First-principles data

r2SCAN+rVV10 run on Y3CBr5 (P-1, No. 2) finished: field gradient Vzz (C) = -1.88 ×10²¹ V/m², field gradient's asymmetry (C) = 0.02
r²SCAN run on V3Mo3Ge2 (R32, No. 155) finished: colour CIELAB (L*) = 82, colour CIELAB (a*) = 0.00, colour CIELAB (b*) = 1, colour CIELAB (C*) = 1